Computed values

- K3As [P63/mmc], holes: r²SCAN + spin-orbit coupling (remark: The undoped crystal's own electrons and holes change the coefficient by 10 μV/K or more up to 10¹⁹ per cm³ at 600 K and up to 10²⁰ at 900 K, and the second set's often at heavier doping and lower temperature too. Those values, of which some even have their sign reversed, hang on the gap, and on giving electrons and holes the same relaxation time. r2SCAN usually makes a gap too narrow. HSE06 gives these bands a gap of 0.71 eV; The holes are so heavy that they may hop rather than move in bands, which the calculation assumes) thermoelectric power at 600 K and a carrier density of 1e+18 cm⁻³ -329 μV/K, thermoelectric power at 600 K and a carrier density of 1e+19 cm⁻³ 424 μV/K, thermoelectric power at 600 K and a carrier density of 1e+20 cm⁻³ 452 μV/K, thermoelectric power at 600 K and a carrier density of 1e+21 cm⁻³ 255 μV/K